Computed values

- amorphous InGaZnO4 of low density (4.75 g/cm³), O atom (bonded to 1 In and 2 Zn at 1.92 to 2.05 Å), defect-free, quenched sample 6: HSE06 on r²SCAN geometries (remark: such values missed their lab check; a learned potential made the glass) quadrupole coupling C_Q of ¹⁷O 5.66 MHz